First-principles data

Formula & Space group & Theory & Spin magnetisation [T] \\
\hline
cubic ZrMnNi₄ & F4̄3m & r²SCAN + spin-orbit coupling & 0.78 \\
rhombohedral Ag₃CrF₆ & R3̄c & r²SCAN + spin-orbit coupling & 0.24 \\
orthorhombic Cr₃Mn₅ & Cmmm & r²SCAN + spin-orbit coupling & 0.13 \\
NbVCrFe & F-43m & r²SCAN + spin-orbit coupling & 0.23 \\